First-principles data

When fluorite-type NiSi2 is calculated with DFT (PBEsol), the elastic constant C44 is 75.66 GPa, the Poisson's ratio (Hill average) is 0.351, the longitudinal speed of sound in a polycrystal is 6.837 km/s, the transverse speed of sound in a polycrystal is 3.273 km/s and the elastic Debye temperature is 465.4 K.
When SrPbO3 (space group #167) is calculated with LDA+U+SOC (remark: doubtful), the hole mass (harmonic mean over directions) is 1.021 m_e.
When Mo3SSe5 (space group #8) is calculated with rev-vdW-DF2, the volume is 20.1 Å³/atom.
When YAgSSe (space group P21) (at 4 GPa) is calculated with MACE-MPA-0 (machine-learned potential), the volume is 22.0 Å³/atom.
When NaLiV2Se3S (space group #12) (+3% (001) biaxial strain) is calculated with HSE06 hybrid DFT, the mean electron mass is 0.54 m_e.
We ran HSE06+D3 on C9H9NO2 (space group P-1) (-2.4% biaxial strain in the (001) plane) and found that its calculated smallest direct gap is 4.056 eV, its energy relative to the unstrained cell is 1.168 meV/atom and its mean in-plane stress, positive in tension is -0.694 GPa.
When Mo5W4Al (space group P4/mmm) is calculated with HSE06 hybrid DFT, the elastic constant C33 is 382.8 GPa, the elastic constant C44 is 83.20 GPa, the Poisson's ratio (Hill average) is 0.318, the longitudinal speed of sound in a polycrystal is 5.598 km/s, the transverse speed of sound in a polycrystal is 2.892 km/s and the elastic Debye temperature is 386.6 K.
We ran PET-OMat-S (machine-learned potential) on Ga2Al5As4Sb3 (space group #160) and found that its energy of formation is -0.28 eV/atom.